formula & space group & theory & result \\
\hline
PbCu16Be7Ge7SiSe32 & P-42m & GGA-PBEsol & density ρ 5.53 g/cm^3; energy relative to competing phases 56 meV atom⁻¹; D(EF) 0.03 per eV per atom \\
SrSc34O6N29 & I4/m & r²SCAN & density ρ 4.39 g/cm^3; energy relative to competing phases 26 meV atom⁻¹; E_coh 6.59 eV per atom; D(EF) 0.14 per eV per atom \\
BiMgSbO6 & No. 150 & r²SCAN+rVV10 & density ρ 6.94 g/cm^3; energy relative to competing phases 39 meV atom⁻¹; E_coh 4.37 eV per atom \\
Ca7FeHf6N14 & No. 2 & r²SCAN & density ρ 7.43 g/cm^3; energy relative to competing phases 63 meV atom⁻¹; E_coh 6.04 eV per atom \\